Simulation summary

DD-PBE0 on HSE06 geometries gives C on O's site next to Ti on Zr's site in monoclinic ZrO2 (P21/c) (charge +1, spin 1/2, on the O site with 3 Zr at a mean 2.09 Å, about C1 symmetry, nucleus: Zr with 6 O at 2.04 to 2.28 Å and 1 C at 2.39 Å, 2.39 Å from the atom with the most spin) (remark: not checked against measurements; this charge is never the stable one; the sign means little, as η is near 1) a ⁹¹Zr nuclear quadrupole coupling constant (NQCC) of -25.1 MHz.